Formula & Symmetry & Case & Functional & Remark & Result \\
\hline
corundum (aluminum oxide) & - & nearest-neighbor Y_Al–V_O pair, charge +1, spin 1/2, about C1 symmetry, nucleus: O with 4 Al at 1.88 to 2.09 Å, 1.94 Å from the atom with the most spin & r²SCAN on HSE06 geometries & - & ¹⁷O quadrupole coupling constant 1.07 MHz; Voronoi spin population of the atom 0.030 electrons \\
HfSiO4 & I41/amd & N on O's site next to P on Si's site, charge +1, spin 1/2, about Cs symmetry, nucleus: Si with 4 O at 1.62 to 1.63 Å, 4.05 Å from the atom with the most spin & r²SCAN on HSE06 geometries & the isotropic part lacks core polarization & ²⁹Si isotropic hf coupling (Axx + Ayy + Azz)/3 1.27 MHz; anisotropic ²⁹Si hyperfine constant b (A∥ = a + 2b) -0.18 MHz \\
the sublimation HgI2(s) → HgI2(g) & - & layered structure, space group P42/nmc, 2 formula units per primitive cell & PBE0-D4//rev-vdW-DF2 & the same calculation in rev-vdW-DF2 missed its lab check on differences between like compounds; the volume may be wrong, to judge by measurements & static sublimation energy without vibrational contributions 101.1 kJ/mol; subl. enthalpy (298 K) 97.4 kJ/mol; D4 vdW part of the vibrationless sublimation energy 78.6 kJ/mol \\
the aqueous cleavage of the Al-As bond of AlCl2(H2O)-AsH2 (a cluster model of AlAs) by HCl & - & 3 further explicit waters, etchant at 1 mol/L, its parts already together, a path on which the metal first binds the new group & ωB97M-V/SMD//B3LYP-D4 & this method missed its lab check; the vibrations don't confirm a saddle; includes the metal's uptake of water; the metal may hold too few waters & G_rel of the 3rd TS (Al-As bond-breaking step, T = 25 °C, zero at isolated reactants) -60.3 kJ/mol \\
2H-WS2 & P63/mmc & interstitial H, net spin 0 μB at charge +1 and 1 μB at charge 0, in a metastable form at charge +1 & r²SCAN & such values missed their lab check & E_rel (q = +1, from the q = 0 geometry) 0.58 eV \\
orthorhombic molybdenum mononitride (MoN) & Pnma & Ga_N defect, Δμi ≤ 0 and vacancy E_f ≥ 0 as the only bounds on the rich limits, no limits from other compounds & RPBE on r²SCAN geometries & not checked against measurements; the perfect host can distort, which makes this less sure & solution energy of Ga under Mo-rich conditions, relative to bulk Ga 4.26 eV; solution energy of Ga under N-rich conditions, relative to bulk Ga 4.70 eV \\
a 4-atom Mg cluster on Si(111), with one CH3 on each top Si atom & - & unreacted with the surface & GGA-PBEsol & the same calculation in r2SCAN+rVV10 missed its lab check & energy of the non-flat (heaped or upright) geometry referenced to the flat-lying geometry -0.63 eV \\
amorphous InGaZnO_x (In/Ga/Zn molar ratio 5/1/6) & - & O atom (bonded to 2 In and 1 Zn; 3.39 Å from the defect) at interstitial H (charge -1; as a hydroxyl; nearest metals Zn at 2.3 Å, Zn at 2.6 Å, In at 2.7 Å, In at 2.9 Å and In at 2.9 Å) & r²SCAN & such values missed their lab check; a learned potential made the glass; it may ionize in a larger cell; metals trap two of the electrons, and in HSE06 such forms are almost never as stable as charge +1; includes a lasting rearrangement of the glass & ¹⁷O quadrupole coupling constant (C_Q) 5.64 MHz; electric-field-gradient (EFG) asymmetry η 0.37 \\
gallium nitride (GaN) & - & Hg_Ga defect, charge +1, spin 1, about Cs symmetry, nucleus: Ga with 4 N at 1.93 to 1.95 Å, 3.91 Å from the atom with the most spin, mean of 2 alike & r²SCAN on HSE06 geometries & the isotropic part lacks core polarization; in a test radical the isotropic part was over 25% off the all-electron value & Fermi contact term for ⁶⁹Ga -19.2 MHz; anisotropic part (A∥ − a_iso)/2 of the ⁶⁹Ga hyperfine interaction 1.13 MHz \\
amorphous In-Ga-Zn oxide (In:Ga:Zn = 2:1:3) & - & O atom (bonded to 1 In, 1 Ga and 2 Zn; 2.52 Å from the defect) at an O vacancy holding one H (charge -1; as H on metal; the missing O was bonded to 2 In and 2 Zn; nearest metals Zn at 1.7 Å, In at 1.8 Å, Zn at 2.0 Å, In at 2.4 Å and In at 3.5 Å) & r²SCAN & not checked against measurements; a learned potential made the glass; it may ionize in a larger cell; metals trap two of the electrons, and in HSE06 such forms are almost never as stable as charge +1; without the cell's charged background, about 0.2 eV higher per unit of positive charge; with the core hole its sign may differ & O 1s BE shift (initial state only) vs. mean O BE of the defect-free film -0.34 eV; initial-state O 1s core-level binding energy shift relative to the same atom in the defect-free structure 0.19 eV \\
O interstitial in a TiN(001)/amorphous Al2O3/TiN(001) stack & - & in the electrode, 2.1 Å from interface 1, 8.6×10¹³ cm⁻² & r²SCAN & one site in one model; the defect moves or rebonds away from this site & length of the shortest bond formed by the O atom, with Ti 2.170 angstrom; Bader effective charge of the O atom (negative = electrons gained) -1.45 e \\
amorphous La2Si2O7 & - & reaction Si-O + H2 → Si-H + H-O of one molecule with one Si-O bond, at one 1.64 Å bond picked for a low product, with the attacked Si bonded to 4 O, and the leaving O to 1 Si and 2 La at angles of 96° and 108° to the bond & r²SCAN on r²SCAN+rVV10 geometries & barely checked against measurements; a learned potential made the glass; other bonds change too; probably about 0.2 eV too low, to judge by coupled cluster on molecules; the search is unsure in glasses with a metal; the highest of 3 saddles; a higher saddle may lie on the way & ETS (vs. free gas + empty glass) 1.56 eV \\
wurtzite-type Al0.67Sc0.33N with yttrium substituted on 16.7% of the cation sites & - & uniform switching path through layered-hexagonal, (0001) film, ε_biax = -2%, one quasirandom Al24Sc16Y8N48 cell & r²SCAN+rVV10 & this method missed its lab check; real films switch at far lower fields & intrinsic coercive field from max. dE/dP along the path, forward switching 31.1 MV/cm; ideal coercive field from the steepest point of the switching energy profile, backward 31.1 MV/cm \\
gas-phase oxidative addition Rh(EtCp) + Cl2 → Rh(EtCp)Cl2 & - & - & r²SCAN-D4//ωB97X-D3(BJ) & the same calculation in ωB97M-V missed its lab check on transition metals' reaction enthalpies & enthalpy of reaction at 298 K -506.0 kJ/mol \\
Si-O scission by OH⁻(aq) in SiF3-OAl(OH)2(H2O) (Al silicate cluster) & - & 3 additional explicit water molecules, 1 M etchant, associative mechanism & ωB97M-V/SMD//B3LYP-D4 & this method missed its lab check; the change with temperature is unreliable; rough, as its top isn't a saddle; the metal has fewer neighbors than in many solids, so may react far more easily than its film; the metal may hold too few waters; forms with a further bridge, which can be much lower, were left out & activation free energy at 80 °C (largest rise from the reactants or any earlier minimum) 35.4 kJ/mol; log10 of the Eyring rate constant per bond (s⁻¹) at 80 °C and 1 M etchant 7.6 \\
zinc oxide (ZnO) & - & nearest-neighbor Ag_Zn–N_O pair, charge +1, spin 1/2, about Cs symmetry, nucleus: O with 4 Zn at 1.95 to 1.99 Å, 4.78 Å from the atom with the most spin, mean of 2 alike & DD-PBE0 on HSE06 geometries & this charge is never the stable one; the ground state is unsure & a_iso(¹⁷O) 7.24 MHz; ¹⁷O dipolar hyperfine coupling T (A∥ = a_iso + 2T) 2.41 MHz; ¹⁷O quadrupole coupling constant -0.90 MHz; Voronoi spin population of the atom -0.015 electrons \\
bare Cu(100) substrate & - & ordered monolayer of the thiol C7H8S (R-SH → RS* + ½ H2, R = benzyl), areal density 3.94 nm⁻², 2-molecule supercell & BEEF-vdW on rev-vdW-DF2 geometries & not checked against measurements; without the metal adatoms that real thiolates bind & energy change per molecule on reaction of the gas with the uncoated surface (negative if energy is released) -1.28 eV \\
hexagonal tungsten carbide (WC) & P-6m2 & suspended (10-10)-oriented film, 3.03 nm in thickness,, asymmetric slab of 24 atomic layers, C-terminated top surface, T = 300 K, transport along [1-210] & RPBE on rescaled r²SCAN geometries & not checked against measurements; functionals differ widely on its moments & G_ball/W 17.0 G₀/nm; conductance per unit cross-section in the ballistic limit 0.433 ×10¹⁵ S/m²; ballistic conductance per area normalized to the bulk value 1.57; conductivity normalised by its bulk value at the same constant τ 1.62; relative contribution of the higher-conductance spin channel to the ballistic conductance 50 % \\
growth of solid Ti5Si3 from vapor-phase reactants (5 TiF4 + 13 SiH3CH3 → Ti5Si3 + 10 SiH2F2↑ + 3 H2↑ + 13 CH4↑) & - & - & rev-vdW-DF2 & this method missed its lab check, putting depositions too far uphill & ΔE_elec of reaction -6.22 eV; reaction Gibbs energy at 200 °C with all gaseous species at partial pressures of 1 bar -9.07 eV; reaction Gibbs energy at 300 °C with all gaseous species at partial pressures of 1 bar -9.80 eV; reaction Gibbs energy at 400 °C with all gaseous species at partial pressures of 1 bar -10.54 eV \\
hexagonal lanthana & - & nearest-neighbor F_O–Si_La pair, charge +1, spin 1/2, on the O site with 6 La at a mean 2.73 Å, about C1 symmetry, nucleus: La with 7 O at 2.33 to 2.77 Å, 6.69 Å from the atom with the most spin & HSE & this charge is never the stable one; the cell is far too small for this state & Voronoi spin population of the atom 0.005 electrons; d-orbital spin population in the atom's PAW sphere 0.003 electrons; f component of the site's PAW-sphere spin magnetisation 0.002 electrons \\
adsorbate-free Rh(111) & - & gain peak (mostly the scissor of NH2 bonded to two Rh) in the infrared difference spectrum (after less before, reacting groups only, field normal to the surface, 20 cm-1 line width) of the step N2H4 → NH2* + NH2* (N2H4 dissociates at its N-N bond), 1.0 nm² surface cell & r²SCAN+rVV10 & not checked against measurements; the product may have lower forms & infrared intensity per cell of a single line as high as the gain peak 52 km/mol \\
gaseous NEt3 & - & name: triethylamine & binary-encounter-Bethe (BEB) theory on G0W0 levels//ωB97X-D3(BJ) & this method missed its lab check & maximum total ionisation cross section by electron impact 20.5 Å² \\
rearranged configuration of a-SiO2 with free surface OH after HCl adsorption at 2.8 molecules/nm² & - & 1.45 nm² supercell & r²SCAN+rVV10 & a rebuilt layer, which a real surface needn't reach; from a provisional projection; one patch of a glass that a learned potential made & mean H-O ICOHP for added hydrogen bonded to 1 O -9.38 eV \\
a 6-atom Zn cluster on Ru(0001), with a full layer of H in fcc hollows & - & lowest flat-lying form & r²SCAN+rVV10 & - & smallest Zn-Zn separation within the cluster 2.54 angstrom; min. distance to a surface hydrogen atom 2.03 angstrom; net atomic charge summed over the cluster, Bader method 1.74 e; net spin magnetisation of the cluster by Hirshfeld partitioning 0.0 μ_B; binding energy of the cluster to the surface, relative to the free cluster in the same frozen geometry (positive if bound) 6.01 eV \\